Calculated properties

formula, space group, case, theory, energy difference ΔE with respect to the Cm ordered configuration [meV per atom]
triclinic AgCd₂AlSe₄, "P1, triclinic", "ordered, space group P1, 50% unlike pairs", r2SCAN meta-GGA, -0.279
MgZnS2, Pm, -, r2SCAN meta-GGA, 3.042